{"compound": "α-quartz SiO2(0001) with 9.7 F per nm², after replacing 2.8 O per nm² by 2 F each", "system": "reaction O(surface) + F2(g) → 2 F(surface) + 1/2 O2(g), 1.44 nm² cell", "method": "HSE06//r²SCAN+rVV10", "remark": "not checked against measurements", "mean reaction energy (from zero up to this coverage) [eV]": -3.88}